Computed values

## WGeSi [No. 8]
r2SCAN results
lattice constant a: 8.628 Å
lattice constant b: 3.267 Å
lattice constant c: 12.66 Å

## Pt₃S₂Se₄ [No. 164], gallium replacing platinum (Ga_Pt) (next to 6 Se), site fraction 1/12
PBE+D3(BJ) results
lattice constant a: 3.698 Å
lattice constant c: 14.41 Å
mean distance from the doped site to its 6 nearest neighbours: 2.564 Å
change in volume per atom: 0.509 %

## ThPd2H2 [P6/mmm]
r2SCAN results
lattice constant a: 4.651 Å
lattice constant c: 3.622 Å
density: 10.94 g/cm³
mean distance to the nearest neighbour: 1.986 Å
shortest distance between two atoms: 1.811 Å

## face-centered cubic elemental rhodium
PBEsol results
lattice constant a: 3.791 Å
density: 12.55 g/cm³
mean distance to the nearest neighbour: 2.681 Å
mean distance from Rh to its 12 nearest neighbours: 2.681 Å
measured: a = 3.804 Å (fcc), density 12.4 g/cm³ (cubic)

## Sb₂Se₂Te [No. 160], arsenic replacing tellurium (As_Te), site fraction 1/7
r²SCAN+D3(BJ) results
lattice constant a: 4.082 Å
lattice constant c: 29.49 Å
mean distance from the doped site to its 3 nearest neighbours: 2.712 Å
change in volume per atom: -1.499 %

## ordered W₀.₅Mo₀.₅S₂ [No. 160]
PBE+D3(BJ) results
lattice constant a: 3.155 Å
lattice constant c: 36.08 Å

## CrAu₄ [No. 87]
PBE results
lattice constant a: 6.550 Å
lattice constant c: 4.103 Å
density: 15.85 g/cm³
mean distance to the nearest neighbour: 2.890 Å
shortest distance between two atoms: 2.887 Å

## rutile germanium(IV) oxide
PBEsol results
lattice constant a: 4.426 Å
lattice constant c: 2.886 Å
measured: a = 4.395, c = 2.859 Å (rutile)

## Nb₂WMoSe₈ [No. 25]
r²SCAN+rVV10 results
lattice constant a: 3.384 Å
lattice constant b: 12.99 Å
lattice constant c: 5.867 Å

## Ni3Al4 [C2/m]
PBE results
lattice constant a: 11.41 Å
lattice constant b: 3.883 Å
lattice constant c: 4.798 Å
density: 4.657 g/cm³
mean distance to the nearest neighbour: 2.417 Å
β of the conventional cell: 107.7 °

## Ga2TeS, sheet
r2SCAN results
lattice constant a: 3.865 Å
mean distance to the nearest neighbour: 2.470 Å
height between the outermost atoms: 4.718 Å
mean distance from Te to its 3 nearest neighbours: 2.610 Å

## hexagonal lanthanum oxysulphide
PBE results
lattice constant a: 4.069 Å
lattice constant c: 6.970 Å
measured: a = 4.052, c = 6.941 Å (Ce2O2S type)